Calculated properties

r2SCAN predicts that a (102)-oriented Be8Sn7GeAs16 surface [I-4] (remark: may be polar) has a surface formation energy of 0.89 J m⁻².
r2SCAN+rVV10 gives ZrNi3Ge2 [C2/m] (without spin polarization) a formation enthalpy of -0.56 eV per atom.
r2SCAN predicts that Sc3Bi2Te [C2/m] has a formation enthalpy of -1.00 eV per atom.
r2SCAN predicts that β′-MoO3 has an elastic shear modulus of 42 GPa and a Young's modulus of 89 GPa.